First-principles data

At the HSE06+D3(BJ)//r2SCAN+rVV10 level, a single Sn adatom on Si(111) with one CH3 on each top Si atom (non-reacted adsorption configuration) (remark: the same calculation in r2SCAN+rVV10 missed its lab check) shows a binding energy relative to the free atom (positive = bound) of 0.48 eV.